Simulation summary

compound, space group, system, functional, remark, result
BaAuAs, No. 194, -, HSE06 with spin-orbit coupling, -, band gap by HSE06 with spin-orbit coupling 0.00 eV; topological band gap by HSE06 0.00 eV
LiBiSnI6, P312, -, r2SCAN+rVV10, -, formation energy -0.65 eV/atom
lead tin fluoride, No. 39, -, DFT (r2SCAN), -, electronic permittivity 3.60
KZnSb, P4/nmm, temperature: 300, "PET-OMat, anharmonic (SCPH), on a structure that the potential relaxed and DFT didn't", -, "lowest static frequency in the superlattice at 300 K by SCPH in a learned potential 22 cm⁻¹; static frequency of the softest mode that doubles the cell at 300 K by SCPH in a learned potential 22 cm⁻¹; anharmonicity σ, with zero-point motion, at 300 K by SCPH in a learned potential 0.35; vibrational free energy at 300 K by SCPH in a learned potential -62.9 meV per atom; temperature from which it is stable by SCPH in a learned potential 0.0 K; anharmonicity σ, without zero-point motion, at 300 K by SCPH in a learned potential 0.34"
Cs2I3(HF2), C2/m, -, DD-r2SCANH with spin-orbit coupling, -, excess of the least direct gap over the band gap by DD-r2SCANH 0.03 eV
NiSnS2Br2, No. 166, -, r2SCAN+rVV10, the magnetic order is undecided, net magnetic moment 0.33 μB/atom
Sr2Cd3O5, No. 160, -, hybrid DFT (HSE06), -, calculated least direct gap 2.06 eV; density 5.82 g/cm³
ThSc2W2Al18, Fd-3m, -, DFT (r2SCAN), -, volume 17.0 Å³/atom
Zr2PdH2, I4/mmm, -, DFT (r2SCAN), -, volume 12.9 Å³/atom
Rb(AsF3)(BF4), No. 146, -, hybrid DFT (HSE06), -, calculated least direct gap 8.12 eV
KWO2N, No. 99, -, DFT (r2SCAN), -, volume 14.7 Å³/atom
Tl4SrV2O8, Pnnm, -, r2SCAN+rVV10, -, net magnetic moment 0.00 μB/atom